First-principles data

formula	space group	functional	remark	magnetic moment [μB/atom]
MnAu<sub>6</sub>Zn	P2<sub>1</sub>/m, No. 11	r2SCAN	-	0.55
AlBO<sub>3</sub> (aluminum orthoborate)	C2/c, No. 15	PBE0	-	0.00
Ag<sub>2</sub>ZnSnS<sub>3</sub>	Pm, No. 6	r2SCAN+rVV10	-	0.00
NiZn2Al	Cmcm	r2SCAN	-	0.00
Pd<sub>2</sub>Si (palladium silicide)	I4/mmm, No. 139	r2SCAN	-	0.00
PtTiF4	Pmma	r2SCAN+U	-	0.10
Sm<sub>5</sub>Co<sub>7</sub>BH<sub>9</sub>	P4/nmm, No. 129	r2SCAN	4f moments left out; the magnetic order is undecided	0.55
V<sub>4</sub>MnNi<sub>10</sub>	Immm, No. 71	r2SCAN	the magnetic order is undecided	0.12
Sc<sub>2</sub>IrO<sub>5</sub>	R-3m, No. 166	r2SCAN	the magnetic order is undecided	0.07
CrIr2O7	C2221	r2SCAN+rVV10	-	0.26
Zn<sub>3</sub>HfO<sub>5</sub>	P6<sub>3</sub>/mmc, No. 194	r2SCAN	-	0.00
zincblende cobalt(II) oxide	-	r2SCAN+U+rVV10	-	0.00
PrCoCH	P4<sub>2</sub>/mmc, No. 131	r2SCAN	4f moments left out	0.00
Ba3IrO5	Pnma	r2SCAN	-	0.00
Mn<sub>3</sub>Co<sub>2</sub>Ge<sub>5</sub>	P2<sub>1</sub>/m, No. 11	r2SCAN	the magnetic order is undecided	0.91
SrLa2MnO6	Cc	r2SCAN+U	-	0.00
BrF<sub>5</sub> (bromine pentafluoride)	P2<sub>1</sub>/c, No. 14	r2SCAN+rVV10	-	0.00
Ti<sub>2</sub>GeO<sub>3</sub>	Imm2, No. 44	r2SCAN+U	-	0.00
Fe<sub>3</sub>Sc<sub>5</sub>O<sub>12</sub>	P31m, No. 157	r2SCAN	-	0.00
LaTiAs<sub>2</sub>	P3, No. 143	r2SCAN+rVV10	-	0.00
CsPO<sub>3</sub> (cesium metaphosphate)	Pbcm, No. 57	r2SCAN0	-	0.00
GeWTe<sub>3</sub>	P312, No. 149	r2SCAN+rVV10	-	0.00
Mn<sub>5</sub>Co<sub>2</sub>Al	Pmn2<sub>1</sub>, No. 31	r2SCAN	-	0.00
Hf<sub>3</sub>MoAs<sub>6</sub>	P2<sub>1</sub>/m, No. 11	r2SCAN+rVV10	-	0.00
MoTe	C2/m, No. 12	r2SCAN+rVV10	-	0.00
Ga<sub>2</sub>Ge	Cmce, No. 64	r2SCAN	-	0.00
TaBeB	P-62m	r2SCAN	-	0.00
chalcopyrite zinc germanium arsenide	-	r2SCAN	-	0.00
Ga<sub>3</sub>Br<sub>5</sub>	P-1, No. 2	r2SCAN+rVV10	-	0.00
BeO (beryllium oxide)	P6<sub>3</sub>/mmc, No. 194	r2SCAN	-	0.00
Li<sub>2</sub>TlBi	R-3m, No. 166	r2SCAN+rVV10	-	0.00
Nb7B2	Pmma	r2SCAN	-	0.00